First-principles data

1. Be5Cu [F-43m], on the lattice of Be5Pd: LDA density of states within about 0.2 eV of the Fermi energy 0.156 states/eV per atom
2. Pt₅W [P6̄2m, no. 189], uniaxially strained by +1% along [11̄00]: OFR2 density of states within about 0.2 eV of the Fermi energy 1.074 states/eV per atom, energy relative to the unstrained structure 1.207 meV atom⁻¹, applied uniaxial stress (σ > 0 for tension) 2.634 GPa